First-principles data

Q: What does PBEsol give for PdAuSn4 intermetallic [P4/mmm, tetragonal]?
A: The lowest optical phonon at the zone centre (negative if imaginary) is 46.89 cm⁻¹, the resistivity from phonons at 300 K (in the basal plane) is 15.83 μΩ cm, the resistivity from phonons at 300 K (along c) is 15.16 μΩ cm, the electron-phonon coupling constant λ is 0.591 and the electrons' mean free path at 300 K is 7.505 nm.

Q: What does PET-OMat-S+D3(BJ) (machine-learned potential) give for tin dioxide [P2_1/c, monoclinic]?
A: The lowest optical phonon at the zone centre (negative if imaginary) is -65.13 cm⁻¹.

Task: estimate the r²SCAN result for Rb4I3BrF4 [Amm2] (+0.5% uniaxial strain along [001]).
Answer: lowest optical phonon at the zone centre (negative if imaginary) 28.60 cm⁻¹, mean electronic relative permittivity 2.817 and long-wavelength refractive index (mean over directions) 1.679

Task: estimate the r²SCAN result for the indium gallium aluminum phosphide In2GaAlP4 [Pm, monoclinic].
Answer: lowest optical phonon at the zone centre (negative if imaginary) 57.27 cm⁻¹

Q: What does rVV10 give for C2Br4S2 [P2_1/c, monoclinic]?
A: The lowest optical phonon at the zone centre (negative if imaginary) is 22.37 cm⁻¹.

Task: estimate the PBEsol result for In6AlAs6Sb [R3m] (at 4 GPa).
Answer: lowest optical phonon at the zone centre (negative if imaginary) 19.75 cm⁻¹

Q: What does optPBE-vdW give for In2Te2BrI [Cm, monoclinic]?
A: The lowest optical phonon at the zone centre (negative if imaginary) is 21.10 cm⁻¹.

Q: What does PBEsol give for Ag2VPO6 [C2/m, monoclinic] (biaxial ε∥ = +2%, (010) plane)?
A: The lowest optical phonon at the zone centre (negative if imaginary) is 11.49 cm⁻¹, the mean electronic relative permittivity is 5.127 and the long-wavelength refractive index (mean over directions) is 2.264.

Q: What does HSE06 give for Ta2VRh [P4/mmm]?
A: The lowest optical phonon at the zone centre (negative if imaginary) is 89.45 cm⁻¹.

Task: estimate the PBEsol result for CaFe2Si2N [I4/mmm, tetragonal].
Answer: lowest optical phonon at the zone centre (negative if imaginary) 122.7 cm⁻¹

Task: estimate the r²SCAN result for magnetite (Fe3O4) [Fd-3m] (at 10 GPa).
Answer: lowest optical phonon at the zone centre (negative if imaginary) 132.9 cm⁻¹

Task: estimate the PBEsol result for the calcium manganese fluoride CaMnF6 [R-3, rhombohedral] (biaxial ε∥ = +0.5%, (0001) plane).
Answer: lowest optical phonon at the zone centre (negative if imaginary) 74.26 cm⁻¹

Task: estimate the r²SCAN result for ordered In0.75Ga0.25As [P-4m2, tetragonal].
Answer: lowest optical phonon at the zone centre (negative if imaginary) 49.00 cm⁻¹, mean lattice thermal conductivity at 300 K 17.15 W/(m K), lattice thermal conductivity across the c axis at 300 K 17.86 W/(m K), lattice thermal conductivity along the c axis at 300 K 15.74 W/(m K) and mean lattice thermal conductivity at 300 K with a single isotope of each element 17.21 W/(m K)
Experimentally, In0.75Ga0.25As (alloy, F-43m) has a thermal conductivity of 0.08 W/(cm K), or 8 W/(m K) (polycrystal, 300 K).

Q: What does SevenNet-l3i5 (machine-learned potential) give for CaCu2SiS4 [I-42m, tetragonal] (+1.6% [100] uniaxial strain)?
A: The lowest optical phonon at the zone centre (negative if imaginary) is 49.69 cm⁻¹.

Task: estimate the r²SCAN+D3(BJ) result for Al2PSbO8 [Cmmm, orthorhombic].
Answer: lowest optical phonon at the zone centre (negative if imaginary) 176.9 cm⁻¹, mean electronic relative permittivity 3.519 and long-wavelength refractive index (mean over directions) 1.876

Q: What does r²SCAN give for Ru4Cu3NiP4 [P-43m]?
A: The lowest optical phonon at the zone centre (negative if imaginary) is 105.7 cm⁻¹.

Q: What does PBEsol give for Mo3Co3Al2 intermetallic [R32, rhombohedral] (pressurized to 8 GPa)?
A: The lowest optical phonon at the zone centre (negative if imaginary) is 78.78 cm⁻¹.

Q: What does PBEsol give for the indium gallium aluminum nitride InGa2Al2N5 [I-4m2, tetragonal]?
A: The lowest optical phonon at the zone centre (negative if imaginary) is 103.6 cm⁻¹, the mean electronic relative permittivity is 5.920, the mean lattice thermal conductivity at 300 K is 67.43 W/(m K), the lattice thermal conductivity across the c axis at 300 K is 84.16 W/(m K), the mean lattice thermal conductivity at 300 K with a single isotope of each element is 71.22 W/(m K) and the long-wavelength refractive index (mean over directions) is 2.433.

Q: What does SevenNet-0 (machine-learned potential) give for Mg3S2Se [R3m, rhombohedral]?
A: The lowest optical phonon at the zone centre (negative if imaginary) is 62.21 cm⁻¹.

Task: estimate the HSE06 result for Al3N2Sb [I-4m2].
Answer: lowest optical phonon at the zone centre (negative if imaginary) -95.10 cm⁻¹

Task: estimate the PET-OMat-S (machine-learned potential) result for SnSi4C [Imm2, orthorhombic] (pressurized to 8 GPa).
Answer: lowest optical phonon at the zone centre (negative if imaginary) 64.90 cm⁻¹

Q: What does rVV10 give for SiH3I [Pmn2_1, orthorhombic]?
A: The lowest optical phonon at the zone centre (negative if imaginary) is 32.17 cm⁻¹.

Q: What does PET-OMat-S (machine-learned potential) give for the thallium manganese fluoride TlMnF6 [R-3, rhombohedral]?
A: The lowest optical phonon at the zone centre (negative if imaginary) is -631.4 cm⁻¹.

Q: What does PBEsol give for TeSe3O12 [P2, monoclinic] (+3% shear, axes [001] and [010])?
A: The lowest optical phonon at the zone centre (negative if imaginary) is 63.68 cm⁻¹.

Q: What does r²SCAN give for GaAlAsSb [Pmm2, orthorhombic] (biaxial ε∥ = -1%, (001) plane)?
A: The lowest optical phonon at the zone centre (negative if imaginary) is 78.32 cm⁻¹, the mean lattice thermal conductivity at 300 K is 39.67 W/(m K) and the mean lattice thermal conductivity at 300 K with a single isotope of each element is 40.39 W/(m K).

Task: estimate the PET-OMat-S (machine-learned potential) result for Ni4Sn5Ge3 [P-43m].
Answer: lowest optical phonon at the zone centre (negative if imaginary) 35.66 cm⁻¹

Q: What does vdW-DF3-opt1 give for GeF4 [I-43m] (at 1 GPa)?
A: The lowest optical phonon at the zone centre (negative if imaginary) is 158.6 cm⁻¹.

Q: What does PBEsol give for AuBe5-type ZrNi5?
A: The lowest optical phonon at the zone centre (negative if imaginary) is 114.0 cm⁻¹.

Q: What does PBEsol give for zinc silicon nitride [I-42d, tetragonal] (biaxial ε∥ = +3%, (110) plane)?
A: The lowest optical phonon at the zone centre (negative if imaginary) is 165.2 cm⁻¹.

Q: What does HSE06 give for NbRh [P4/mmm] (+1.6% biaxial strain in the (100) plane)?
A: The lowest optical phonon at the zone centre (negative if imaginary) is 148.3 cm⁻¹.

Task: estimate the PBEsol result for zinc germanium arsenide [I-42d, tetragonal] (cell parameters taken from ZnGeP2).
Answer: lowest optical phonon at the zone centre (negative if imaginary) 33.82 cm⁻¹

Task: estimate the r²SCAN result for ε-cobalt monosilicide (under uniaxial strain of +2.4% in the [110] direction, other dimensions fixed).
Answer: lowest optical phonon at the zone centre (negative if imaginary) 188.3 cm⁻¹